Simulation summary

Within binary-encounter-Bethe (BEB) theory on G0W0 levels//ωB97X-D3(BJ), gaseous PHCl2 (name: dichlorophosphine) (remark: not checked against measurements) is found to have a total electron-impact ionization cross section at 12 eV of 0.263 Å², a total electron-impact ionization cross section at 15 eV of 1.57 Å², a total electron-impact ionization cross section at 20 eV of 4.25 Å², a total electron-impact ionization cross section at 30 eV of 7.79 Å², a total electron-impact ionization cross section at 50 eV of 10.4 Å² and a total electron-impact ionization cross section at 70 eV of 10.7 Å².

Within binary-encounter-Bethe (BEB) theory on G0W0 levels//ωB97X-D3(BJ), gaseous TeCl4 (name: tellurium tetrachloride) (remark: not checked against measurements) is found to have a total electron-impact ionization cross section at 12 eV of 0.436 Å², a total electron-impact ionization cross section at 15 eV of 2.86 Å², a total electron-impact ionization cross section at 20 eV of 7.51 Å², a total electron-impact ionization cross section at 30 eV of 13.5 Å², a total electron-impact ionization cross section at 50 eV of 17.9 Å² and a total electron-impact ionization cross section at 70 eV of 18.4 Å².

gaseous PbO2 (name: lead dioxide) was studied in binary-encounter-Bethe (BEB) theory on Hartree-Fock orbitals with an ωB97M-V threshold (remark: not checked against measurements; too low, as an outer core shell is left out), where its total electron-impact ionization cross section at 12 eV equals 0.205 Å², its total electron-impact ionization cross section at 15 eV equals 1.01 Å² and its total electron-impact ionization cross section at 20 eV equals 2.49 Å².

Within binary-encounter-Bethe (BEB) theory on G0W0 levels//ωB97X-D3(BJ), gaseous HfF4(C2H4) (name: (ethylene)tetrafluorohafnium) (remark: not checked against measurements) is found to have a total electron-impact ionization cross section at 12 eV of 0.00468 Å², a total electron-impact ionization cross section at 15 eV of 0.320 Å², a total electron-impact ionization cross section at 20 eV of 2.65 Å², a total electron-impact ionization cross section at 30 eV of 6.84 Å², a total electron-impact ionization cross section at 50 eV of 11.0 Å² and a total electron-impact ionization cross section at 70 eV of 12.7 Å².

Within binary-encounter-Bethe (BEB) theory on G0W0 levels//ωB97X-D3(BJ), gaseous AsOCl3 (name: trichlorooxoarsenic) (remark: not checked against measurements) is found to have a total electron-impact ionization cross section at 12 eV of 0.0453 Å², a total electron-impact ionization cross section at 15 eV of 1.31 Å², a total electron-impact ionization cross section at 20 eV of 4.61 Å², a total electron-impact ionization cross section at 30 eV of 9.31 Å², a total electron-impact ionization cross section at 50 eV of 13.3 Å² and a total electron-impact ionization cross section at 70 eV of 14.1 Å².

Within binary-encounter-Bethe (BEB) theory on G0W0 levels//ωB97X-D3(BJ), gaseous LaCl3 (name: lanthanum trichloride) (remark: not checked against measurements) is found to have a total electron-impact ionization cross section at 12 eV of 0.282 Å², a total electron-impact ionization cross section at 15 eV of 3.09 Å², a total electron-impact ionization cross section at 20 eV of 7.04 Å², a total electron-impact ionization cross section at 30 eV of 11.8 Å², a total electron-impact ionization cross section at 50 eV of 15.5 Å² and a total electron-impact ionization cross section at 70 eV of 15.9 Å².

gaseous RhBr2 (name: rhodium dibromide) was studied in binary-encounter-Bethe (BEB) theory on G0W0 levels//ωB97X-D3(BJ) (remark: not checked against measurements), where its total electron-impact ionization cross section at 12 eV equals 0.843 Å², its total electron-impact ionization cross section at 15 eV equals 3.31 Å², its total electron-impact ionization cross section at 20 eV equals 6.83 Å², its total electron-impact ionization cross section at 30 eV equals 11.0 Å², its total electron-impact ionization cross section at 50 eV equals 13.9 Å² and its total electron-impact ionization cross section at 70 eV equals 14.2 Å².

gaseous ZrCl3(OEt) (name: trichloro(ethoxo)zirconium) was studied in binary-encounter-Bethe (BEB) theory on G0W0 levels//ωB97X-D3(BJ) (remark: not checked against measurements), where its total electron-impact ionization cross section at 12 eV equals 0.126 Å², its total electron-impact ionization cross section at 15 eV equals 2.70 Å², its total electron-impact ionization cross section at 20 eV equals 7.80 Å², its total electron-impact ionization cross section at 30 eV equals 14.7 Å², its total electron-impact ionization cross section at 50 eV equals 20.4 Å² and its total electron-impact ionization cross section at 70 eV equals 21.5 Å².

gaseous SnH3(OMe) (name: trihydrido(methoxo)tin) was studied in binary-encounter-Bethe (BEB) theory on G0W0 levels//ωB97X-D3(BJ) (remark: not checked against measurements), where its total electron-impact ionization cross section at 12 eV equals 0.263 Å², its total electron-impact ionization cross section at 15 eV equals 1.43 Å², its total electron-impact ionization cross section at 20 eV equals 3.85 Å², its total electron-impact ionization cross section at 30 eV equals 7.14 Å², its total electron-impact ionization cross section at 50 eV equals 9.60 Å² and its total electron-impact ionization cross section at 70 eV equals 10.0 Å².

Within binary-encounter-Bethe (BEB) theory on Hartree-Fock orbitals with an ωB97M-V threshold, gaseous NiClBr (name: bromochloronickel) (remark: not checked against measurements) is found to have a total electron-impact ionization cross section at 12 eV of 0.101 Å² and a total electron-impact ionization cross section at 15 eV of 1.48 Å².

Within binary-encounter-Bethe (BEB) theory on Hartree-Fock orbitals with an ωB97M-V threshold, gaseous NbO2Cl (name: chlorodioxoniobium) (remark: not checked against measurements) is found to have a total electron-impact ionization cross section at 12 eV of 0.0693 Å², a total electron-impact ionization cross section at 15 eV of 0.744 Å² and a total electron-impact ionization cross section at 20 eV of 2.87 Å².

Within binary-encounter-Bethe (BEB) theory on Hartree-Fock orbitals with an ωB97M-V threshold, gaseous FeH(CO) (name: carbonylhydridoiron) (remark: not checked against measurements) is found to have a total electron-impact ionization cross section at 12 eV of 0.472 Å² and a total electron-impact ionization cross section at 15 eV of 1.13 Å².

gaseous SO2Br (name: bromodioxosulfur) was studied in binary-encounter-Bethe (BEB) theory on G0W0 levels//ωB97X-D3(BJ) (remark: not checked against measurements), where its total electron-impact ionization cross section at 12 eV equals 0.0884 Å², its total electron-impact ionization cross section at 15 eV equals 1.05 Å², its total electron-impact ionization cross section at 20 eV equals 3.01 Å², its total electron-impact ionization cross section at 30 eV equals 6.06 Å², its total electron-impact ionization cross section at 50 eV equals 8.76 Å² and its total electron-impact ionization cross section at 70 eV equals 9.48 Å².

gaseous MoSCl4 (name: tetrachlorosulfidomolybdenum) was studied in binary-encounter-Bethe (BEB) theory on G0W0 levels//ωB97X-D3(BJ) (remark: not checked against measurements), where its total electron-impact ionization cross section at 12 eV equals 0.550 Å², its total electron-impact ionization cross section at 15 eV equals 3.56 Å², its total electron-impact ionization cross section at 20 eV equals 9.22 Å², its total electron-impact ionization cross section at 30 eV equals 16.3 Å², its total electron-impact ionization cross section at 50 eV equals 21.5 Å² and its total electron-impact ionization cross section at 70 eV equals 22.3 Å².

gaseous PbOF2 (name: difluorooxolead) was studied in binary-encounter-Bethe (BEB) theory on G0W0 levels//ωB97X-D3(BJ) (remark: not checked against measurements; too low, as an outer core shell is left out), where its total electron-impact ionization cross section at 12 eV equals 0.0231 Å², its total electron-impact ionization cross section at 15 eV equals 0.462 Å², its total electron-impact ionization cross section at 20 eV equals 1.92 Å², its total electron-impact ionization cross section at 30 eV equals 4.21 Å², its total electron-impact ionization cross section at 50 eV equals 6.46 Å² and its total electron-impact ionization cross section at 70 eV equals 7.26 Å².

Within binary-encounter-Bethe (BEB) theory on G0W0 levels//ωB97X-D3(BJ), gaseous TeF3 (name: tellurium trifluoride) (remark: not checked against measurements) is found to have a total electron-impact ionization cross section at 12 eV of 0.0726 Å², a total electron-impact ionization cross section at 15 eV of 0.362 Å², a total electron-impact ionization cross section at 20 eV of 1.67 Å², a total electron-impact ionization cross section at 30 eV of 4.02 Å², a total electron-impact ionization cross section at 50 eV of 6.40 Å² and a total electron-impact ionization cross section at 70 eV of 7.30 Å².